Computed values

## Y2O2BrI (P4mm), +2.25% shear strain between [110] and [001]
HSE06+D3 results
mean distance to the nearest neighbour: 2.564 Å
shortest distance from O to its first shell of neighbours: 2.222 Å
longest distance from O to its first shell of neighbours: 2.225 Å

## Pt6Al2B (#225), on the lattice of Rh6Al2B
DFT (r2SCAN) results
mean distance to the nearest neighbour: 2.172 Å
mean distance from the Pt site to its first shell of neighbours: 2.004 Å

## Lu2Mg (P63/mmc), on the lattice of Lu2In
DFT (r2SCAN) results
mean distance to the nearest neighbour: 3.108 Å
mean distance from the Mg site to its 11 nearest neighbours: 3.296 Å

## Cu3SbS4 (P-43m), +2.4% uniaxial strain along [111], other dimensions held
DFT (r2SCAN) results
mean distance to the nearest neighbour: 2.322 Å
shortest distance from Cu to its first shell of neighbours: 2.297 Å
longest distance from Cu to its first shell of neighbours: 2.311 Å

## chalcopyrite ZnSnP2, +1.6% uniaxial strain along [001], other dimensions held
hybrid DFT (HSE06) results
mean distance to the nearest neighbour: 2.442 Å
shortest distance from Zn to its first shell of neighbours: 2.414 Å
longest distance from Zn to its first shell of neighbours: 2.414 Å

## NiPtGe (#216), on the lattice of PdPtGe
DFT (r2SCAN) results
mean distance to the nearest neighbour: 2.523 Å
mean distance from the Ni site to its 4 nearest neighbours: 2.523 Å

## Mg3ZnO4 (#65), +3.6% biaxial strain in the (001) plane, other dimensions held
DFT (r2SCAN) results
mean distance to the nearest neighbour: 2.142 Å
shortest distance from Mg to its first shell of neighbours: 2.127 Å
longest distance from Mg to its first shell of neighbours: 2.184 Å

## LaLuO3 (#194), on the lattice of LaScO3
hybrid DFT (HSE06) results
mean distance to the nearest neighbour: 2.169 Å
mean distance from the Lu site to its 5 nearest neighbours: 2.139 Å

## Ta2CuAs4 (P-4m2), on the lattice of Zr2CuAs4
DFT (r2SCAN) results
mean distance to the nearest neighbour: 2.586 Å
mean distance from the Ta site to its 10 nearest neighbours: 2.874 Å

## 8H-SiC (#186), +1% biaxial strain in the (0001) plane, other dimensions held
DFT (r2SCAN) results
mean distance to the nearest neighbour: 1.893 Å
shortest distance from Si to its first shell of neighbours: 1.891 Å
longest distance from Si to its first shell of neighbours: 1.902 Å

## Zr2TaIr (P42/mmc), on the lattice of Ti2TaIr
DFT (r2SCAN) results
mean distance to the nearest neighbour: 2.581 Å
mean distance from the Zr site to its 14 nearest neighbours: 2.936 Å

## ZrZnSn2 (#123), on the lattice of ZrZnAl2
DFT (r2SCAN) results
mean distance to the nearest neighbour: 2.863 Å
mean distance from the Sn site to its 12 nearest neighbours: 2.870 Å

## In2AlSb3 (#156), on the lattice of In2GaSb3
DFT (r2SCAN) results
mean distance to the nearest neighbour: 2.749 Å
mean distance from the Al site to its 4 nearest neighbours: 2.723 Å

## L-Mg2NF, +2% biaxial strain in the (110) plane, other dimensions held
DFT (PBEsol) results
mean distance to the nearest neighbour: 2.148 Å
shortest distance from Mg to its first shell of neighbours: 2.148 Å
longest distance from Mg to its first shell of neighbours: 2.163 Å

## AlO (#71), on the lattice of GaO
DFT (r2SCAN) results
mean distance to the nearest neighbour: 1.882 Å
mean distance from the Al site to its 4 nearest neighbours: 1.974 Å

## ScInW2N6 (#6), -3% biaxial strain in the (100) plane, other dimensions held
hybrid DFT (HSE06) results
mean distance to the nearest neighbour: 1.888 Å
shortest distance from In to its first shell of neighbours: 2.098 Å
longest distance from In to its first shell of neighbours: 2.436 Å